When an ordered monolayer of the sulfonic acid C6H6O3S (R-SO3H → RSO3* + ½ H2, R = phenyl) on bare Au(111) (3.43 molecules per nm², 1 per cell) is calculated with optB88-vdW on rev-vdW-DF2 geometries (remark: not checked against measurements; without the herringbone reconstruction), the reaction energy per molecule relative to the uncoated surface and gas-phase molecules (negative = favorable) is -0.48 eV. When the band of the O-H stretch of weakly hydrogen-bonded OH bonded to Si (the lower in wavenumber of 2 such; 2 modes per cell) at the reacting site after the step O-SiMe3* + AlCl3 → O-AlCl2* + SiMe3Cl (earlier: SiMe3(NMe2) binds at O-H and loses NMe2 as HNMe2) on SiO2(101) (α-cristobalite, 4.9 single silanols/nm²) (1.6 nm² cell) is calculated with r2SCAN+rVV10 (remark: such values missed their lab check in r2SCAN+rVV10; the product may have lower forms), the ω_harm (intensity-weighted mean) is 3684 cm-1 and the harmonic frequency ω of the deuterated analog (D for H) is 2683 cm-1. We ran RPBE//rev-vdW-DF2 on SiHF* dissociation to SiF* and H* on NiSi(010) with mixed Ni/Si termination (indexed with b < a < c) and found that its forward activation barrier from the adsorbed reactant is 0.33 eV. We ran TASK on r2SCAN+rVV10 geometries on a ferroelectric Pca2_1 Hf0.5Zr0.5O2(001) film sandwiched between Mo(110) electrodes under short-circuit conditions (8 cation planes thick, ordered alloy, bcc Mo strained to fit the film, abrupt single-domain model, polarization counted from cubic fluorite, with Al in place of the metal of the electrode's first plane at its top interface) (remark: not checked against measurements; an electrode reconstructed) and found that its average electron barrier of the two contacts, poled up minus poled down is -0.48 eV. When the V_O-2H complex in a-InGaZnO with In:Ga:Zn = 3:1:2 is calculated with r2SCAN meta-GGA (remark: a learned potential made the glass; not checked against measurements; the RPA puts such levels lower in energy), the standard deviation of the (+2/0) charge transition level over sites is 0.19 eV. We ran TASK on C substituting for Si, plus added H, near the SiO2/4H-SiC(11-20) interface (2.3 Å into the 4H-SiC from interface 1) (remark: one site in one model; its depth differs with its charge; the same calculation in HSE06 missed its lab check) and found that its +1/0 CTL referenced to the 4H-SiC VBM is 1.00 eV. When the reaction MoH2(EtCp)2* → MoH2(cyclo[C(CHCH3)CHCHCHCH])(EtCp)* + H* on Mo(110) precovered with 1.7 (EtCp) per nm² (1.75 nm² cell) is calculated with harmonic transition-state theory on optB88-vdW//rev-vdW-DF2 (remark: the same calculation in rev-vdW-DF2 missed its lab check on clean surfaces' barriers; an adsorbate's ring lies on the surface, and has nearly left its metal; may be too fast, as any rise to the separated fragments isn't counted), the log10 k_fwd (s⁻¹) at 200 °C is 5.5, the log10 k_fwd (s⁻¹) at 300 °C is 6.8 and the log10 k_fwd (s⁻¹) at 400 °C is 7.7. When interstitial Ti in diamond cubic Si in Fd-3m (charge 0, spin 1, about C3v symmetry, nucleus: Si with 4 Si at 2.34 to 2.35 Å, 4.52 Å from the atom with the most spin, mean of 6 alike) is calculated with PBEsol on HSE06 geometries (remark: the ground state is unsure), the Voronoi spin population of the atom is 0.008 electrons. We ran DD-RSH-CAM on substitutional Nb on the Mg site in Zn3MgSe4 in P-43m (an ordered alloy) and found that its full width at half maximum of the emission band at 300 K for electron capture at charge +2 is 0.35 eV. When substitutional Ge on the Al site paired with substitutional C on the Al site in corundum (Al2O3) (charge -1, spin 1/2, about C3 symmetry) is calculated with DD-PBE0 on HSE06 geometries (remark: this charge is never the stable one), the net spin magnetization summed over all Al sites is 0.02 electrons, the net spin magnetization summed over all C sites is 0.02 electrons, the net spin magnetization summed over all Ge sites is 0.47 electrons and the net spin magnetization summed over all O sites is 0.49 electrons. We ran DD-PBE0 on HSE06 geometries on substitutional N on the C site paired with substitutional Cl on the C site in 4H-SiC (4H polytype, charge -1, spin 1/2, on the hexagonal site of C and the hexagonal site of C, about C1 symmetry, nucleus: Si with 4 C at 1.88 to 1.90 Å, 2.68 Å from the atom with the most spin) (remark: the isotropic part lacks core polarization) and found that its Si-29 contact hyperfine constant is -18.5 MHz and its anisotropic ²⁹Si hyperfine constant b (A∥ = a + 2b) is -1.59 MHz. When a Zn atom (bonded to 4 O; 2.58 Å from the defect) at an O vacancy with one H 5.5 Å away (charge +1; as H on metal; the missing O was bonded to 1 In and 2 Ga; the metals nearest to the vacant site are Ga at 1.8 Å, Ga at 2.1 Å, In at 2.3 Å, Ga at 2.8 Å and Ga at 3.3 Å) in amorphous mixed oxide of indium, gallium and zinc in the atomic proportions 2:3:1 is calculated with r2SCAN meta-GGA (remark: such values missed their lab check; a learned potential made the glass; the sign means little, as η is near 1), the ⁶⁷Zn quadrupolar coupling constant C_Q is 18.8 MHz and the EFG tensor asymmetry is 0.93.